Calculated properties

G0W0@ωB97X-D3(BJ)//ωB97X-D3(BJ) run on gaseous Zr(OiPr)4, name: tetraisopropoxozirconium (remark: not checked against measurements) finished: EB of occupied level 13 (numbered from the HOMO, degenerate levels grouped) = 19.0 eV, EB of occupied level 14 (numbered from the HOMO, degenerate levels grouped) = 22.3 eV, EB of occupied level 15 (numbered from the HOMO, degenerate levels grouped) = 24.1 eV, EB of occupied level 16 (numbered from the HOMO, degenerate levels grouped) = 29.5 eV, EB of occupied level 17 (numbered from the HOMO, degenerate levels grouped) = 37.0 eV
G0W0@ωB97X-D3(BJ)//ωB97X-D3(BJ) run on gaseous VO(OEt)3, name: triethoxooxovanadium (remark: not checked against measurements) finished: EB of occupied level 13 (numbered from the HOMO, degenerate levels grouped) = 20.3 eV, EB of occupied level 14 (numbered from the HOMO, degenerate levels grouped) = 24.0 eV, EB of occupied level 15 (numbered from the HOMO, degenerate levels grouped) = 27.8 eV, EB of occupied level 16 (numbered from the HOMO, degenerate levels grouped) = 30.2 eV